With Boltzmann equation in r2SCAN, with Tb's mass set to 138.9, we obtain for monoclinic Tb$_{2}$C$_{2}$Te (C2/c) (temperature: 300, grain: 20, mass of: Tb, mass: 138.9) (remark: without scattering by electrons; metallic, and in good metals electrons carry most of the heat; the lattice part leaves out scattering by electrons, so may be too high) a b-axis lattice thermal conductivity at room temperature (BTE, r2SCAN) with the atomic mass of one element changed of 1.98 W/mK, a κ$_{ph}$ ∥ c (300 K, phonon BTE, DFT-r2SCAN, modified mass for one element) of 2.38 W/mK and an orientationally averaged lattice thermal conductivity κ$_{lat}$ with boundary scattering in 20 nm grains and the mass of one element changed (r²SCAN-BTE, T = 300 K) of 1.49 W/mK.
Calculations on Ba₂LaRuO₆ (No. 12) with r2SCAN yield an E$_{form}$ of -2.67 eV per atom.